First-principles data

Within derived from HSE06, and from the study of self-trapping (r2SCAN, with the carrier's self-interaction removed), with any spin-orbit correction, LuSiO3 in P41212 is found to have a computed self-trapped electron level above the VBM (any SOC correction included in the gap) of 3.19 eV.